Calculated properties

the aqueous reaction SiF2(CH3)(OSiH3) + H2O → SiF2(OH)(CH3) + SiH3(OH), undissociated molecules at 1 mol/L in pure water, no explicit solvent; ωB97M-V/C-PCM//B3LYP-D4 (remark: checked against only a few measurements); Gibbs energy of reaction at 25 °C: 4.7 kJ/mol
niobium disilicide (NbSi2) (space group P6222), free-standing [0001] NW (diameter 1.01 nm), 36-atom Nb12Si24 repeat unit; r2SCAN (remark: this method missed its lab check on elements' work functions; partly reconstructed from the ideal cut; magnetic here, unlike the bulk, perhaps spuriously); work function: 4.15 eV
(CH3)3CNH2/Ir(111) with 3.1 acac nm⁻² preadsorbed, 1.61 nm² cell, acac: acetylacetonate; rev-vdW-DF2 (remark: the layer rearranges into a higher form than its reference, and a lower one may exist; the layer has a lower arrangement that the search missed; the search may have missed a lower arrangement of the layer); shortest bond from adsorbate N to surface Ir: 2.19 Å; longest C-C bond length within the adsorbate: 1.54 Å; C-N bond length within the adsorbate: 1.51 Å
4H-carborundum (space group P63mc), Ag in an interstitial position, 4H polytype, charge 0, spin 1/2, about Cs symmetry, nucleus: C with 4 Si at 1.88 to 1.90 Å, 2.88 Å from the atom with the most spin, mean of 2 alike; r²SCAN on HSE06 geometries (remark: this charge is never the stable one); net spin on the atom (in its Voronoi cell): 0.036 electrons
m-zirconium(IV) oxide, complex of a Ti atom occupying a Zr lattice site and interstitial O, charge -1, spin 1/2, about C1 symmetry, nucleus: O with 3 Zr at 2.05 to 2.18 Å, 2.53 Å from the atom with the most spin; r²SCAN on HSE06 geometries (remark: this charge is never the stable one; the sign means little, as η is near 1); quadrupole coupling eQVzz/h of ¹⁷O: -0.78 MHz
HF adsorbed on the Si-terminated HfSi(210) surface (b < c < a); RPBE//rev-vdW-DF2 (remark: the same calculation in rev-vdW-DF2 missed its lab check); adsorption energy (negative if bound): -0.36 eV
product complex of the gas-phase protolysis TaH3Cp2 + PH3 → TaH3(PH2)Cp + CpH, calculated as a singlet; PW6B95-D3(BJ)//ωB97X-D3(BJ) (remark: not checked against measurements); enthalpy at 298 K relative to the separated reactants: 158.4 kJ/mol
HCO adsorbed on Mo(110) precovered with 2.7 N(CH3)2 per nm², 1.12 nm² cell; rev-vdW-DF2; shortest bond from adsorbate C to surface Mo: 2.13 Å; shortest bond from adsorbate O to surface Mo: 2.06 Å; C-H bond length within the adsorbate: 1.11 Å; C-O bond length within the adsorbate: 1.44 Å
HfF4 (-111), reaction Hf(CH3)3* + F* + CH4(g) → Hf(CH3)4* + HF(g) at a top Hf atom (originally bonded to 6 F), simulation cell with a 1.78 nm² cross-section parallel to the surface; HSE06-D3(BJ)//r²SCAN+rVV10 (remark: not checked against measurements); reaction energy of the ligand's uptake: 3.07 eV
a-In-Zn-O (cation ratio In:Zn = 1:1), O atom (bonded to 2 In and 2 Zn; 3.82 Å from the defect) at interstitial H (charge +1; as a hydroxyl; nearest metals Zn at 2.3 Å, Zn at 2.3 Å, Zn at 2.6 Å, In at 2.6 Å and In at 2.8 Å); r2SCAN (remark: such values missed their lab check; a learned potential made the glass); quadrupole coupling C_Q of ¹⁷O: 3.44 MHz; field-gradient asymmetry η: 0.51
the reaction cyclo[CH(CH3)CH2N(CH3)2SiO]* → SiN(CH2CH(CH3)(O))(CH3)2* on Ni(111); optB88-vdW//rev-vdW-DF2 (remark: the same calculation in rev-vdW-DF2 missed its lab check); activation barrier from the adsorbed reactant: 1.34 eV
rutile titanium(IV) oxide (space group P42/mnm), Os atom occupying a Ti lattice site, charge +3, spin 1/2, about D2h symmetry, nucleus: Ti with 6 O at 1.85 to 2.07 Å, 3.07 Å from the atom with the most spin, mean of 2 alike; r²SCAN on HSE06 geometries (remark: not checked against measurements; the sign means little, as η is near 1); quadrupole coupling eQVzz/h of ⁴⁷Ti: 11.5 MHz